Simulation summary

Q: What does TASK on r²SCAN geometries give for 1.5×10²¹ cm⁻³ In-doped Si3Ge (P-4m2 host, Si-site dopant fraction 4.17%) (ordered alloy, periodic array of neutral dopants, site beside 2 Si and 2 Ge, at the undoped r2SCAN lattice, site symmetry mm2, no spin-orbit coupling) (remark: not checked against measurements; another form is close in energy, and other methods may prefer it)?
A: The number of free holes per dopant is 1.